DFT results

Task: estimate the r2SCAN+rVV10 with HSE06 band edges result for cubic YH₂(111) on a hexagonal GaN(0001)A substrate (remark: this method failed a lab check: a barrier's change between two metals on one substrate).
Answer: n-type barrier height 1.12 eV and p-type barrier height 2.08 eV

Q: What does r2SCAN+rVV10 with HSE06 band edges give for rhombohedral Sb(0001) on a cubic CaTe(100) substrate (remark: this method failed a lab check: a barrier's change between two metals on one substrate)?
A: The n-type barrier height is 1.44 eV and the p-type barrier height is 0.584 eV.